DFT results

| Compound | Space group | Case | Theory | Remark | Ionization energy [eV] |
|---|---|---|---|---|---|
| Sr$_2$CdTeO$_6$(010) | C2/m | thickness t = 11.5 Å | hybrid DFT (HSE06) | - | 7.09 |
| KGeF$_3$ | - | slab model of the (100) surface, roughly 14 angstroms thick, using the ordered phase's crystallographic axes, outermost potassium atoms replaced by cesium | DFT (r2SCAN) | - | 4.54 |
| Pb$_2$SSe(110) | I4$_1$/amd | thickness t = 10.6 Å | TASK | - | 4.32 |
| CsTeSe$_3$(001) | P2$_1$/c | thickness t = 6.5 Å | hybrid DFT (HSE06) | - | 4.12 |
| Hf$_2$PtSe$_3$Te$_3$ | - | 2D form | optB86b-vdW | - | 5.01 |
| Ag$_2$Sn$_3$Se$_8$(110) | C2/m | thickness t = 13.0 Å | N12 | - | 5.01 |
| VNbO$_4$(001) | P2/c | thickness t = 7.5 Å | DFT (r2SCAN) | - | 4.99 |
| Fr$_2$RbSb(0001) | P6$_3$/mmc | thickness t = 12.0 Å | r2SCAN+D3(BJ) | - | 1.82 |
| BeCdSe2 | Pmc21 | (010) surface, 13.9 Å film | SCAN+rVV10 | - | 5.70 |
| IrSF | - | sheet | hybrid DFT (HSE06) | doubtful | 6.60 |
| Ge$_2$ZrF$_8$ | C2/m | 2D form, 3 layers thick | hybrid DFT (HSE06) | - | 7.81 |
| CsVS3 | - | (100) film, about 10 Å thick (on the ordered crystal's own axes), with O for the outermost S | DFT (r2SCAN) | doubtful | 3.72 |